DFT results

PBE+D3 gives Janus SnSSe (+3.6% uniaxial strain along [11-20], other dimensions held) a calculated smallest direct gap of 0.985 eV.